## single Sb impurity in carbon-doped silicon oxide (SiCOH) with 25% CH₂ bridging, charge state -1, EF at midgap, averaged over the lowest-energy site of each cell
r2SCAN+rVV10 on r2SCAN geometries results
remark: not checked against measurements; the glass is a bond-switching model
solution energy referenced to bulk Sb: 3.25 eV
solution energy relative to a free Sb atom: 0.46 eV

## slab model of the orthorhombic Pca21 Hf₀.₅Zr₀.₅O₂ (101) surface (free-standing, 7 cation layers), spontaneous polarization along c, Hf/Zr/Hf/Zr plane sequence, bare slab
r2SCAN+rVV10 results
remark: not checked against measurements
mean bond length of oxygen with 2 cation neighbours on the positively polarised face: 2.00 Å
average Bader charge of O_2c on the P+ surface: -1.25 e
mean bond length of oxygen with 3 cation neighbours on the positively polarised face: 2.14 Å
average Bader charge of O_3c on the P+ surface: -1.32 e

## (2×1) phase of H-covered Si(001), reaction Si3H8(g) + H* → Si2H5* + SiH4(g) (exchange with a surface group; the molecule's Si atom gives one of its own H atoms to the leaving group, and takes the surface's) at a surface Ge atom next to Ge, in-plane supercell area 2.36 nm²
ωB97M-V//r2SCAN+rVV10 with a CCSD(T) cluster correction results
remark: not checked against measurements
pre-reaction adsorption energy, negative when bound: -0.62 eV
reaction energy from separated reactants to separated products: -0.63 eV
energy change from separated reactants to products still adsorbed on the surface: -0.89 eV
desorption energy of the gaseous product: 0.26 eV

## aqueous-phase deprotonation [TiO(C₂H₂O₄)(H₂O)₄]²⁺ → [Ti(C₂O₄)(OH)(H₂O)₃]⁺ + H⁺ + H₂O, ligand, in any protonation state: oxalate
PBE0-D3(BJ)/SMD//B3LYP-D4 with 12 explicit outer waters results
remark: the same calculation in ωB97M-V/SMD missed its lab check; the method's mean absolute error on like measurements is 2.2 log units; a structure keeps a stray imaginary mode
acid dissociation constant (pKa) at 25 °C: -6.7

## a-In–Ga–Zn–O with cation ratio In:Ga:Zn = 1:4:1, O atom (bonded to 3 Ga and 1 Zn at 1.87 to 2.46 Å), defect-free, melt-quenched sample 1
HSE06 on r2SCAN geometries results
remark: such values missed their lab check; a learned potential made the glass
nuclear quadrupole coupling constant C_Q of ¹⁷O: 3.36 MHz

## gaseous FeI2(CO)2, name: dicarbonyldiiodoiron
PBE0-D3(BJ)//ωB97X-D3(BJ) results
remark: not checked against measurements; a ground state's spin is unsure
vertical ionization energy: 8.58 eV
adiabatic ionization potential with rearrangement of the cation: 8.54 eV
EA_ad: 2.96 eV

## reaction [Ba(H₂O)₉]²⁺ + HPO₄²⁻ ⇌ [Ba(HPO₄)(H₂O)₇] + 2 H₂O in aqueous solution, ligand, in any protonation state: phosphate
ωB97M-V/SMD//B3LYP-D4 with 12 explicit outer waters results
remark: this method missed its lab check; the method's mean absolute error on like measurements is 1.8 log units
log10 of the stability constant at 25 °C: -1.4
standard Gibbs free energy of reaction at 25 °C: 7.9 kJ mol⁻¹

## wurtzite AlN with B on 8.33% of the cation sites, (0001) film at -2% biaxial strain, one quasi-random Al44B4N48 cell
r²SCAN results
remark: not checked against measurements
static relative permittivity εr normal to c at constant strain: 7.78
static k value along c at fixed strain: 9.46

## acidic Ta–O hydrolysis (cluster: TaO(OH)₂-OTaO(OH)₂, model for: Ta₂O₅, etchant: aq. H₃O⁺), 6 more waters included explicitly, 1 mol dm⁻³ etchant, proceeds by hydrolysis
LC-ωPBE-D3(BJ)/SMD//B3LYP-D4 results
remark: this method missed its lab check; includes the metal's uptake of water; the metal may hold too few waters; forms with a further bridge, which can be much lower, were left out
complexation free energy at 25 °C (reactant complex minus separated reactants): -113.8 kJ mol⁻¹
Gibbs energy of activation Δ‡G from separated reactants (tantalum–oxygen bond cleavage, T = 25 °C): -9.8 kJ mol⁻¹
G(product complex) − G(separated reactants) at 25 °C: -64.6 kJ mol⁻¹

## Br adsorbed on clean Cu(100), coverage 15.8 nm⁻², removal of one surface atom as CuBr2(g), 1.01 nm² slab cell
r2SCAN+rVV10 results
remark: not checked against measurements; a rebuilt layer, which a real surface needn't reach; an upper bound
removal energy at the easiest site found, with any ligands taken from the surface: 2.60 eV

## an intermediate of the gas-phase ligand exchange RuOF4 + AlCl3 → RuOClF3 + AlCl2F, singlet, with both the old and the new bonds
ωB97M-V//ωB97X-D3(BJ) results
remark: not checked against measurements
enthalpy relative to the separated reactants at 298 K: -120.5 kJ mol⁻¹

## bare Mo(110) surface, reaction ZnEt2 → ZnEt* + Et* (ZnEt2 = diethylzinc) at a full inhibitor layer of (dimethylamino)trimethylsilane (bound by SiMe3(NMe2) → SiC5H14N* + ½ H2; 2.0 per nm²), in-plane cell area 1.54 nm²
optB88-vdW//r2SCAN+rVV10 results
remark: not checked against measurements; a lower path may exist; from a constrained structure, not a true saddle; the inhibitors move aside, over an unknown barrier; the top may be a constrained point on the way into the layer
TS energy relative to separated reactants: -0.22 eV
ΔETS, inhibited minus uninhibited surface, each at its best site: 1.44 eV